Simulation summary

Formula, Space group, System, Method, Remark, Result
orthorhombic NbRu4CuAl4(010) surface, Amm2, 6.3 Å film, HSE06 hybrid DFT, doubtful: it includes the strain energy of another functional's geometry, surface energy 2.35 J/m²
orthorhombic AgSe2NbO7, Cmcm, "point defect Bi_Se, 1 in 8", SOGGA, -, net spin moment of the cell 1 μB; largest spin moment on one atom 0.235 μB
monoclinic Ti4Ta4W3, C2/m, -, r2SCAN meta-GGA, -, shortest distance between two atoms 2.693 Å
rhombohedral YAlCO, R-3m, "point defect v_Al×, 32-atom cell", r2SCAN meta-GGA, -, largest shift of a host atom 0.294 Å
orthorhombic Ag2MnSbSe4, Pmn21, "point defect v_Sb×, 32-atom cell", HSE06 hybrid DFT, -, net spin moment of the cell 15.9 μB; largest spin moment on one atom 4.373 μB
monoclinic Fe2IrRh6(001) surface, C2/m, 12.9 Å film, PBEsol+DMFT, -, largest lasting moment of a d shell in the paramagnet 2.795 μB; largest instantaneous moment of a d shell 2.982 μB
V2AgO6, P-1, "neutral Ag vacancy, 36-atom cell", MS1, -, net spin moment of the cell 1 μB; largest spin moment on one atom 0.234 μB
tetragonal MoPd6Al, P4/mmm, "point defect W_Mo, 1 in 4", DFT (PBEsol), -, density of states within about 0.4 eV of the Fermi level 0.646 states/eV per atom; spin polarisation near the Fermi level 14.58 %; net spin moment of the cell 2.521 μB; largest spin moment on one atom 0.651 μB
wurtzite CdS, P63mc, "point defect Re_Cd, 1 in 18", DFT (PBEsol), doubtful, substitution energy 4.17 eV
tetragonal Ta3Mo2Fe, P4/mmm, -, PET-OMat-S (machine-learned potential), -, lowest optical phonon at the zone centre (negative if imaginary) 66.49 cm⁻¹
Z-phase NbCrN(101) surface, -, 11.1 Å film, MS1, -, work function 4.15 eV
delta-GaSe, P63mc, "Al substituting for Se (site 3 of 4), 1 in 24", r2SCAN+D3(BJ)-ATM, "doubtful: the moment doesn't fit the electron count, so bands are partly filled on this k-mesh", net spin moment of the cell 0.750 μB; largest spin moment on one atom 0.111 μB
triclinic Ga6Al9As2P10Sb3, P1, far pair, GFN1-xTB (tight binding), -, interaction energy of the pair (negative for attraction) 0.127 eV
orthorhombic Sc6Au5Ga, Cmmm, -, HISS, -, computed band gap 0.00 eV
orthorhombic MgPtPd4, Cmmm, -, SOGGA, doubtful: it includes the strain energy of another functional's geometry, energy of formation -0.32 eV per atom
hexagonal Ru2B3, P63/mmc, "point defect Ge_Ru, 1 in 16", DFT (PBEsol), -, density of states within about 0.4 eV of the Fermi level 0.265 states/eV per atom